Simulation summary

According to DFT (PBEsol), Pt5 Yb1 (space group Cm) ((001) plane strained biaxially by +2%, remaining dimensions unchanged) (remark: doubtful: the average over energy may be far from the value at the Fermi level itself, and can even change the other way) has a density of states within about 0.2 eV of the Fermi level of 3.324 states/eV per atom.

At the DFT (PBEsol) level, As5 B1 Ga1 In3 (space group R3m) shows a density of states within about 0.2 eV of the Fermi level of 0.056 states/eV per atom.

At the DFT (r2SCAN) level, Ag3 Cd1 La1 Si2 (space group Amm2) (remark: doubtful: the k-mesh, or the interpolation on it, may be too coarse) shows a density of states within about 0.2 eV of the Fermi level of 0.300 states/eV per atom.

According to hybrid DFT (HSE06), B1 Hf4 P3 (space group Pm3̄m) has a density of states within about 0.2 eV of the Fermi level of 0.224 states/eV per atom.